Simulation summary

Task: estimate the DFT-HSE06 result for tetragonal Al1 K1 Te2 (I4/mcm, No. 140).
Answer: total magnetic moment per atom 0.0 μ_B/atom